DFT results

formula	system	theory	remark	result
a-InGaO (In:Ga = 2:1)	In atom (neighbours O at 2.10, 2.10, 2.12, 2.24 and 2.26 Å; nearest metal Ga at 3.18 Å; 2.59 Å from the defect) at interstitial H (charge +1; as a hydroxyl; nearest metals In at 2.6 Å, In at 2.6 Å, In at 2.8 Å, Ga at 2.8 Å and Ga at 3.0 Å)	r²SCAN	such values missed their lab check, which had only other elements; a learned potential made the glass	¹¹⁵In quadrupolar coupling constant C_Q -217 MHz; quadrupolar asymmetry parameter ηQ 0.23
amorphous In-Ga oxide (In:Ga = 3:1)	In atom (bonded to 5 O at 2.11 to 2.38 Å), defect-free, quenched sample 7	HSE06 on r2SCAN geometries	such values missed their lab check, which had only other elements; a learned potential made the glass; the sign means little, as η is near 1	¹¹⁵In quadrupolar coupling constant C_Q 171 MHz
a-InGaO (In:Ga = 1:5)	In atom (bonded to 5 O at 2.03 to 2.28 Å), melt-quench model no. 7, without defects	r²SCAN	such values missed their lab check, which had only other elements; a learned potential made the glass; the sign means little, as η is near 1	¹¹⁵In quadrupolar coupling constant C_Q -297 MHz; quadrupolar asymmetry parameter ηQ 0.93
amorphous In-Zn oxide (In:Zn = 1:5)	In atom (bonded to 5 O; 3.21 Å from the defect) at interstitial H (charge -1; as H on metal; nearest metals Zn at 1.6 Å, Zn at 1.6 Å, Zn at 2.6 Å, Zn at 2.7 Å and Zn at 2.9 Å)	LAK on r2SCAN geometries	such values missed their lab check, which had only other elements; a learned potential made the glass; the structure isn't a minimum in HSE06; usually not the lowest form at this charge; includes a lasting rearrangement of the glass	¹¹⁵In quadrupolar coupling constant C_Q -206 MHz
amorphous In-Zn oxide (In:Zn = 5:1)	In atom (bonded to 5 O; 3.07 Å from the defect) at an O vacancy holding two H (charge +2; as one H on metal and a hydroxyl; the missing O was bonded to 3 In; nearest metals In at 1.9 Å, In at 2.2 Å, In at 2.7 Å, In at 3.1 Å and In at 3.3 Å)	HSE06 on r2SCAN geometries	such values missed their lab check, which had only other elements; a learned potential made the glass; the sign means little, as η is near 1	¹¹⁵In quadrupolar coupling constant C_Q -227 MHz
amorphous In-Ga-Zn-O (In:Ga:Zn = 2:3:1)	In atom (bonded to 5 O; to 6 O without the defect; 1.97 Å from the defect) at an O vacancy (charge +2; the missing O was bonded to 1 In and 2 Ga; nearest metals In at 2.0 Å, Ga at 2.3 Å, Ga at 2.5 Å, Ga at 3.5 Å and Ga at 3.7 Å)	LAK on r2SCAN geometries	such values missed their lab check, which had only other elements; a learned potential made the glass; includes a lasting rearrangement of the glass	¹¹⁵In quadrupolar coupling constant C_Q 160 MHz
amorphous InGaZnO4 (cooled at 3 K/ps)	In atom (bonded to 5 O; 3.61 Å from the defect) at an O vacancy with one H 3.4 Å away (charge -1; as H on metal; the missing O was bonded to 2 Ga and 2 Zn; the metals nearest to the vacant site are Zn at 1.3 Å, Zn at 1.6 Å, Ga at 2.3 Å, In at 2.8 Å and Ga at 3.2 Å)	HSE06 on r2SCAN geometries	such values missed their lab check, which had only other elements; a learned potential made the glass; it may ionize in a larger cell; metals trap two of the electrons, and in HSE06 such forms are almost never as stable as charge +1	¹¹⁵In quadrupolar coupling constant C_Q 230 MHz
amorphous In-Ga-Zn oxide (In:Ga:Zn = 3:2:1)	In atom (bonded to 5 O; to 6 O without the defect; 2.46 Å from the defect) at an O vacancy holding one H (charge +1; as H on metal; the missing O was bonded to 2 In, 1 Ga and 1 Zn; nearest metals Ga at 1.8 Å, Zn at 2.1 Å, In at 2.2 Å, In at 2.5 Å and In at 3.4 Å)	LAK on r2SCAN geometries	such values missed their lab check, which had only other elements; a learned potential made the glass	¹¹⁵In quadrupolar coupling constant C_Q -222 MHz
a-InZnO (In:Zn = 1:1)	In atom (with a share of the trapped electrons; neighbours O at 2.08, 2.11 and 2.28 Å; nearest metal In at 2.82 Å; 3.17 Å from the defect) at interstitial H (charge -1; as a hydroxyl; nearest metals In at 2.6 Å, In at 2.7 Å, In at 3.2 Å, In at 3.2 Å and In at 3.4 Å)	r²SCAN	such values missed their lab check, which had only other elements; a learned potential made the glass; it may ionize in a larger cell; metals trap two of the electrons, and in HSE06 such forms are almost never as stable as charge +1	¹¹⁵In quadrupolar coupling constant C_Q 360 MHz; quadrupolar asymmetry parameter ηQ 0.81
a-InGaO (In:Ga = 1:1)	In atom (bonded to 5 O; to 6 O without the defect; 3.68 Å from the defect) at an O vacancy with one H 3.7 Å away (charge -1; as H on metal; the missing O was bonded to 1 In and 2 Ga; the metals nearest to the vacant site are In at 1.5 Å, In at 2.0 Å, In at 2.4 Å, In at 3.3 Å and Ga at 3.3 Å)	LAK on r2SCAN geometries	such values missed their lab check, which had only other elements; a learned potential made the glass; it may ionize in a larger cell; metals trap two of the electrons, and in HSE06 such forms are almost never as stable as charge +1	¹¹⁵In quadrupolar coupling constant C_Q 273 MHz
amorphous In-Ga-Zn oxide (In:Ga:Zn = 2:1:2)	In atom (bonded to 5 O; to 4 O without the defect; 3.89 Å from the defect) at an O vacancy (charge +2; the missing O was bonded to 2 In, 1 Ga and 1 Zn; nearest metals Ga at 1.6 Å, Zn at 2.1 Å, In at 2.6 Å, In at 2.8 Å and Zn at 3.4 Å)	r²SCAN	such values missed their lab check, which had only other elements; a learned potential made the glass	¹¹⁵In quadrupolar coupling constant C_Q -361 MHz; quadrupolar asymmetry parameter ηQ 0.83
amorphous In-Ga-Zn-O (In:Ga:Zn = 4:1:1)	In atom (bonded to 5 O at 2.03 to 2.47 Å), melt-quench model no. 6, without defects	r²SCAN	such values missed their lab check, which had only other elements; a learned potential made the glass	¹¹⁵In quadrupolar coupling constant C_Q -402 MHz; quadrupolar asymmetry parameter ηQ 0.16
a-InZnO (In:Zn = 1:2)	In atom (bonded to 6 O; 2.85 Å from the defect) at interstitial H (charge -1; as H on metal; nearest metals In at 1.9 Å, In at 2.0 Å, Zn at 2.8 Å, In at 2.9 Å and Zn at 3.1 Å)	r²SCAN	such values missed their lab check, which had only other elements; a learned potential made the glass; usually not the lowest form at this charge; the sign means little, as η is near 1	¹¹⁵In quadrupolar coupling constant C_Q 351 MHz; quadrupolar asymmetry parameter ηQ 0.90
a-InZnO (In:Zn = 2:1)	In atom (bonded to 6 O; 2.68 Å from the defect) at an O vacancy holding two H (charge +2; as one H on metal and a hydroxyl; the missing O was bonded to 4 In; nearest metals In at 1.9 Å, In at 2.4 Å, In at 2.5 Å, In at 2.9 Å and Zn at 3.5 Å)	r²SCAN	such values missed their lab check, which had only other elements; a learned potential made the glass	¹¹⁵In quadrupolar coupling constant C_Q 301 MHz; quadrupolar asymmetry parameter ηQ 0.45
amorphous In-Ga-Zn oxide (In:Ga:Zn = 3:1:2)	In atom (bonded to 6 O; 3.53 Å from the defect) at an O vacancy with one H 2.8 Å away (charge -1; as H on metal; the missing O was bonded to 1 In, 1 Ga and 2 Zn; the metals nearest to the vacant site are Ga at 1.5 Å, In at 1.8 Å, Zn at 2.7 Å, Zn at 2.9 Å and Zn at 3.0 Å)	HSE06 on r2SCAN geometries	such values missed their lab check, which had only other elements; a learned potential made the glass; it may ionize in a larger cell; metals trap two of the electrons, and in HSE06 such forms are almost never as stable as charge +1	¹¹⁵In quadrupolar coupling constant C_Q -192 MHz
amorphous In-Zn oxide (In:Zn = 1:3)	In atom (bonded to 5 O at 2.06 to 2.30 Å), defect-free, quenched sample 5	r²SCAN	such values missed their lab check, which had only other elements; a learned potential made the glass	¹¹⁵In quadrupolar coupling constant C_Q -257 MHz; quadrupolar asymmetry parameter ηQ 0.72
amorphous In-Ga-Zn-O (In:Ga:Zn = 10:1:1)	In atom (bonded to 6 O at 2.14 to 2.28 Å), melt-quench model no. 7, without defects	HSE06 on r2SCAN geometries	such values missed their lab check, which had only other elements; a learned potential made the glass	¹¹⁵In quadrupolar coupling constant C_Q 176 MHz
glassy In2O3	In atom (bonded to 6 O; 3.35 Å from the defect) at an O vacancy holding two H (charge 0; as two H on metals; the missing O was bonded to 3 In; nearest metals In at 2.2 Å, In at 2.3 Å, In at 2.4 Å, In at 3.2 Å and In at 3.2 Å)	r²SCAN	such values missed their lab check, which had only other elements; a learned potential made the glass	¹¹⁵In quadrupolar coupling constant C_Q -144 MHz; quadrupolar asymmetry parameter ηQ 0.62
amorphous In-Ga-Zn-O (In:Ga:Zn = 1:2:1)	In atom (bonded to 6 O; 3.68 Å from the defect) at interstitial H (charge -1; as H on metal; nearest metals Ga at 1.5 Å, Ga at 2.6 Å, Ga at 2.8 Å, Ga at 3.4 Å and Zn at 3.4 Å)	HSE06 on r2SCAN geometries	such values missed their lab check, which had only other elements; a learned potential made the glass; usually not the lowest form at this charge; includes a lasting rearrangement of the glass	¹¹⁵In quadrupolar coupling constant C_Q 202 MHz
amorphous In-Ga-Zn-O (In:Ga:Zn = 1:3:6)	In atom (bonded to 6 O; 3.86 Å from the defect) at an O vacancy (charge 0; the missing O was bonded to 1 Ga and 3 Zn; nearest metals Zn at 1.7 Å, Zn at 1.7 Å, Zn at 1.9 Å, Ga at 2.1 Å and Ga at 3.3 Å)	HSE06 on r2SCAN geometries	such values missed their lab check, which had only other elements; a learned potential made the glass	¹¹⁵In quadrupolar coupling constant C_Q 184 MHz
amorphous In-Ga-Zn oxide (In:Ga:Zn = 3:1:1)	In atom (with a share of the trapped electrons; neighbours O at 2.16, 2.17, 2.30 and 2.36 Å; nearest metal Ga at 2.66 Å; 4.73 Å from the defect) at an O vacancy holding one H (charge -1; as H on metal; the missing O was bonded to 2 In and 1 Ga; nearest metals In at 2.0 Å, Ga at 2.2 Å, In at 2.3 Å, In at 3.4 Å and Ga at 3.6 Å)	LAK on r2SCAN geometries	such values missed their lab check, which had only other elements; a learned potential made the glass; metals trap two of the electrons, and in HSE06 such forms are almost never as stable as charge +1	¹¹⁵In quadrupolar coupling constant C_Q -321 MHz; quadrupolar asymmetry parameter ηQ 0.38
a-InGaO (In:Ga = 1:2)	In atom (bonded to 6 O; 3.39 Å from the defect) at an O vacancy holding one H (charge +1; as H on metal; the missing O was bonded to 1 In and 2 Ga; nearest metals Ga at 1.7 Å, In at 2.0 Å, Ga at 2.6 Å, Ga at 3.3 Å and In at 3.4 Å)	r²SCAN	such values missed their lab check, which had only other elements; a learned potential made the glass	¹¹⁵In quadrupolar coupling constant C_Q 232 MHz; quadrupolar asymmetry parameter ηQ 0.37
amorphous In-Ga-Zn-O (In:Ga:Zn = 1:4:1)	In atom (bonded to 5 O; to 6 O without the defect; 2.72 Å from the defect) at an O vacancy holding two H (charge +2; as one H on metal and a hydroxyl; the missing O was bonded to 1 In, 1 Ga and 1 Zn; nearest metals Ga at 2.1 Å, Zn at 2.2 Å, In at 2.7 Å, Ga at 2.8 Å and Zn at 3.1 Å)	r²SCAN	such values missed their lab check, which had only other elements; a learned potential made the glass	¹¹⁵In quadrupolar coupling constant C_Q 204 MHz; quadrupolar asymmetry parameter ηQ 0.65